First-principles data

rhombohedral BaTiO3 [R3m], Lu substituting for Ba, 1 in 9 by DFT-r2SCAN -> substitution energy E_sub 0.21 eV